wurtzite zinc oxide [P63mc, hexagonal], silver at the zinc position adjacent to sodium at the zinc position (Ag_{Zn}–Na_{Zn}), charge 0, spin 1, about Cs symmetry, nucleus: Zn with 4 O at 1.95 to 2.01 Å, 3.25 Å from the atom with the most spin, mean of 2 alike
functional: DD-PBE0 on HSE06 geometries
quadrupole coupling eQVzz/h of ⁶⁷Zn: 11.9 MHz
net spin on the atom (in its Voronoi cell): 0.006 electrons